* rhombohedral SiBPN<sub>4</sub> (R3, #146): r2SCAN meta-GGA elastic constant (C11) 474 GPa, elastic constant (C12) 119 GPa, elastic constant (C13) 113 GPa, elastic constant (C33) 379 GPa, elastic constant (C44) 39.8 GPa, elastic constant (C14) -6.6 GPa
* monoclinic Mg<sub>2</sub>Si<sub>5</sub>N<sub>8</sub> (Cc, #9): r2SCAN meta-GGA elastic constant (C46) -2.2 GPa
* monoclinic SnAlInF<sub>6</sub> (Cm, #8): r²SCAN+rVV10 and r²SCAN elastic constant (C46) -1.7 GPa
* monoclinic BaCu<sub>2</sub>Te<sub>2</sub>O<sub>6</sub>Cl<sub>2</sub> (P2<sub>1</sub>, #4): r²SCAN and HSE06 elastic constant (C44) 41.1 GPa, elastic constant (C55) 16.9 GPa, elastic constant (C66) 17.0 GPa, elastic constant (C15) 1.8 GPa, elastic constant (C25) 0.0 GPa, elastic constant (C35) -1.1 GPa
* trigonal RbGeIO<sub>6</sub> (P312, #149): r2SCAN meta-GGA elastic constant (C11) 188 GPa, elastic constant (C12) 82.3 GPa, elastic constant (C13) 19.4 GPa, elastic constant (C33) 60.1 GPa, elastic constant (C44) 15.5 GPa, elastic constant (C15) -6.5 GPa
* orthorhombic InZnON (Pca2<sub>1</sub>, #29): r2SCAN meta-GGA elastic constant (C11) 202 GPa, elastic constant (C12) 120 GPa, elastic constant (C13) 93.0 GPa, elastic constant (C22) 217 GPa, elastic constant (C23) 101 GPa, elastic constant (C33) 198 GPa
* trigonal GaInSiF<sub>6</sub> (P3m1, #156): r2SCAN meta-GGA elastic constant (C11) 31.5 GPa, elastic constant (C12) 25.6 GPa, elastic constant (C13) 10.7 GPa, elastic constant (C33) 19.2 GPa, elastic constant (C44) 8.0 GPa, elastic constant (C14) 0.8 GPa
* Cu2InBS4 (I-4): r2SCAN meta-GGA elastic constant (C11) 125 GPa, elastic constant (C12) 69.1 GPa, elastic constant (C13) 77.4 GPa, elastic constant (C33) 133 GPa, elastic constant (C44) 50.8 GPa, elastic constant (C66) 48.9 GPa